Computed values

r2SCAN+rVV10 run on NaTl2F3 (Immm) finished: energy above the ground-state hull = 62 meV atom⁻¹, atomization energy per atom = 3.61 eV per atom, D_calc = 7.67 g/cm3, formation enthalpy with spin-orbit coupling = -2.133 eV per atom
r2SCAN+rVV10 run on GeS (R3m) finished: formation enthalpy = -0.20 eV per atom [experimental value: GeS (orthorhombic, Pnma): formation enthalpy -69 kJ/mol]